Q: What does r2SCAN give for the (210) surface of CuInAl4S8 (F-43m)?
A: The surface energy σ is 0.6 J/m2.

Q: What does r2SCAN give for a (100) slab of sulvanite-type copper vanadium telluride (remark: may be polar)?
A: The surface energy σ is 0.5 J/m2.

Task: estimate the r2SCAN result for the (114) surface of Y5Cu2Bi (I4/mcm).
Answer: surface energy σ 1.1 J/m2

Task: estimate the r2SCAN result for a (112) slab of GeHfIr (#62).
Answer: surface energy σ 1.7 J/m2

Task: estimate the r2SCAN+rVV10 result for the (102) surface of TlAg2GaSe4 (I-4).
Answer: surface energy σ 0.5 J/m2

Task: estimate the r2SCAN result for a (041) slab of In3Pd5 (#55).
Answer: surface energy σ 1.1 J/m2

Q: What does r2SCAN give for a (001) slab of lanthanum oxytelluride (#139) (remark: may be polar)?
A: The surface energy σ is 1.6 J/m2.

Q: What does r2SCAN give for the (100) surface of PdAsSe (P213)?
A: The surface energy σ is 0.5 J/m2.

Task: estimate the r2SCAN result for the (100) surface of SrAg2GeTe4 (I222).
Answer: surface energy σ 0.3 J/m2

Q: What does r2SCAN give for a (211) slab of chalcopyrite zinc tin arsenide (#122)?
A: The surface energy σ is 0.7 J/m2.

Q: What does r2SCAN give for a (100) slab of O7TiV2 (#205)?
A: The surface energy σ is 0.4 J/m2.

Q: What does r2SCAN give for a (11-1) slab of Cu2GeHgS3Se (#8)?
A: The surface energy σ is 0.4 J/m2.

Task: estimate the r2SCAN result for a (411) slab of AlCo6Sc12 (#204).
Answer: surface energy σ 1.6 J/m2

Task: estimate the r2SCAN result for a (320) slab of BaGeSe4Zn (#40) (remark: may be polar).
Answer: surface energy σ 0.4 J/m2

Task: estimate the r2SCAN result for a (211) slab of GeK2Te4Zn (#121) (remark: may be polar).
Answer: surface energy σ 0.3 J/m2

Task: estimate the r2SCAN result for a (100) slab of double perovskite strontium nickel tungstate (#87).
Answer: surface energy σ 1.2 J/m2

Task: estimate the r2SCAN result for the (311) surface of ZnAl3 (Pm-3m).
Answer: surface energy σ 1.0 J/m2

Q: What does r2SCAN give for a (103) slab of CdMgP4Sn2 (#82) (remark: may be polar)?
A: The surface energy σ is 0.8 J/m2.

Q: What does r2SCAN give for a (31-3) slab of In3N4Y (#8)?
A: The surface energy σ is 1.4 J/m2.

Q: What does r2SCAN give for a (331) slab of AsBeLi (#216)?
A: The surface energy σ is 0.6 J/m2.

Task: estimate the r2SCAN result for a (01-18) slab of N4ScZr3 (#166).
Answer: surface energy σ 1.6 J/m2

Q: What does r2SCAN give for a (520) slab of CIn2Th3 (#213)?
A: The surface energy σ is 1.1 J/m2.

Task: estimate the r2SCAN result for a (0001) slab of MoO6V3 (#146).
Answer: surface energy σ 1.6 J/m2

Q: What does r2SCAN give for a (001) slab of Co3Ga16Gd4 (#123)?
A: The surface energy σ is 1.1 J/m2.